## Hf2WO7 (space group P1)
r2SCAN+rVV10 results
E_f: -3.22 eV atom⁻¹

## Cu3PdO4 (space group Fmmm, orthorhombic)
r2SCAN+U results
density ρ: 6.67 g/cm^3
energy above the convex hull of competing phases: 8 meV atom⁻¹

## TiVCo (space group P4/nmm)
DFT (r2SCAN) results
V/N: 13.5 Å3/atom

## PdPt9 (space group P4/m, tetragonal), (121) face
DFT (r2SCAN) results
E_surf: 1.67 J m⁻²

## Nb5Si2 (space group C2/m, monoclinic)
DFT (r2SCAN) results
density ρ: 7.43 g/cm^3
energy above the convex hull of competing phases: 49 meV atom⁻¹
atomization energy per atom: 6.44 eV atom⁻¹
DOS at EF: 0.66 per eV per atom

## Pb6CuTi5O17 (space group P4mm)
r2SCAN+rVV10 results
E_f: -2.35 eV atom⁻¹

## FeSc4SbO10 (space group Pm, monoclinic)
r2SCAN+U results
V/N: 11.4 Å3/atom

## CsRb2AuPb2Sn2 (space group Pmmn, orthorhombic), (110) face
r2SCAN+rVV10 results
E_surf: 0.28 J m⁻²

## Ho4Ga2AlSi2 (space group Amm2, orthorhombic)
DFT (r2SCAN) results
remark: 4f moments left out; the magnetic order is undecided
maximum magnetic moment on an individual atom: 0.06 μB
magnetization: 0.00 T
absolute value of the spin polarization at EF: 6 %
E(lowest non-FM order) − E(FM): 3 meV per magnetic atom

## K4AgCuSiF12 (space group I4_1md, tetragonal)
r2SCAN+U+rVV10 results
density ρ: 3.40 g/cm^3
energy above the convex hull of competing phases: 33 meV atom⁻¹

## Cr2IrO6 (space group P42/mnm), (110) surface
DFT (r2SCAN) results
vacuum work function: 6.13 eV

## monoclinic Pb3(PO4)2 (space group C2/c)
r2SCANh results
E_f: -2.07 eV atom⁻¹
experiment: formation enthalpy -620.3 kcal/mol (single crystal, 298 K)

## KSr2Ni2O6 (space group C2/c)
r2SCAN+U results
net magnetic moment μ: 0.00 μ_B/atom

## Mn4Fe3Sb3 (space group P-3m1, trigonal)
r2SCAN+rVV10 results
V/N: 16.9 Å3/atom

## CoSn2O2F3 (space group C2/m, monoclinic)
r2SCAN+U+rVV10 results
V/N: 14.5 Å3/atom

## NiScGa2S5 (space group P3m1, trigonal), double counting: fixed, bands: pbesol, kelvin: 600
PBEsol+DMFT at 600 K with a fixed double counting results
proportion of states on the magnetic ions at the poorer edge of the DMFT band gap, defined as 0 if the gap is absent or set by a broad band: 0.00 %

## BaScCo3 (space group P4/nmm, tetragonal)
DFT (r2SCAN) results
calculated bandgap energy: 0.00 eV

## ScGe (space group I4_1/amd, tetragonal), without spin polarization
DFT (r2SCAN) results
V/N: 18.8 Å3/atom

## HfV2Co (space group Cm, monoclinic)
DFT (r2SCAN) results
net magnetic moment μ: 0.01 μ_B/atom

## Ta2SiO7 (space group P2_1, monoclinic)
r2SCAN+rVV10 results
V/N: 12.3 Å3/atom

## KFe2Ge3O8(OH)3 (space group P63/m)
r2SCAN+U results
V/N: 9.7 Å3/atom

## MgFe2Ni3Sb3 (space group Imm2)
DFT (r2SCAN) results
remark: the magnetic order is undecided
net magnetic moment μ: 0.95 μ_B/atom

## AgGaSiO5 (space group P1, triclinic)
DFT (r2SCAN) results
remark: the magnetic order is undecided
maximum magnetic moment on an individual atom: 0.58 μB
magnetization: 0.03 T
E(lowest non-FM order) − E(FM): -2 meV per magnetic atom

## CuAuGeSe3 (space group P-4, tetragonal)
r2SCAN+rVV10 results
net magnetic moment μ: 0.00 μ_B/atom